## Re_6 cluster on 1L-WS2, lowest-energy 3D or upright configuration
r2SCAN+rVV10 results
r_min(Re-Re) within the cluster: 2.44 Å
shortest adsorbate–S(surface) distance: 2.32 Å
net atomic charge summed over the cluster, Bader method: 1.28 e
ms of the cluster (Hirshfeld, net): 2.7 Bohr magnetons
cluster–support adhesion energy, E_adh (gas-phase cluster fixed in the adsorbed geometry as reference, positive for binding): 4.85 eV